r2SCAN+rVV10 predicts that 2H-MoSe2 (P63/mmc) with Sn on 4.17% of the Mo sites (6.7×10²⁰ cm⁻³) (bulk layered crystal, periodic array of neutral dopants, at the undoped r2SCAN+rVV10 lattice, site symmetry -6m2) (remark: not checked against measurements) has an average bond length around Sn of 2.666 Å, an off-centre displacement of tin of 0.00 Å, a total spin moment per impurity of 2 Bohr magnetons and a mean nearest-neighbour distance at the substitution site in the pristine host of 2.530 Å.